Calculated properties

According to r2SCAN meta-GGA, MnGeS3 (space group P21/c) has a Neel temperature of 24 K.